Si at the Σ7 (111) twist grain boundary in fcc Cu (substituting for Cu 1.0 Å from the boundary plane, one solute atom per 1.16 nm²) was studied in r²SCAN (remark: this method missed its lab check), where its impurity segregation energy with respect to the substitutional position in bulk Cu (negative = attractive) equals -0.12 eV.